{"formula": "NbMoS4", "case": "sheet", "xc": "PBE", "electron affinity [eV]": 5.86}
{"formula": "Bi2Te3", "case": "sheet", "xc": "PBEsol+D3(BJ)", "computed band gap [eV]": 1.08}